First-principles data

* GaMe3 adsorbed on Mo(110), with half a layer of O in threefold hollows (2×1), coverage 0.89 per nm², intact: rev-vdW-DF2 (remark: at best metastable, as a reacted form is lower in r2SCAN+rVV10) d<sub>min</sub>(C_ads-Mo_surf) 2.42 Å